Computed values

- Sr3Ti2RuO9 (space group P-3m1): PBE (remark: doubtful: it includes the strain energy of another functional's geometry) formation energy -2.71 eV/atom